First-principles data

electron-attachment-induced dissociation of gaseous LiH into Li⁻ and a neutral hydrogen atom by B2GP-PLYP-D3(BJ)//ωB97X-D3(BJ) (remark: not checked against measurements) → thermodynamic threshold (T = 0 K) 1.83 eV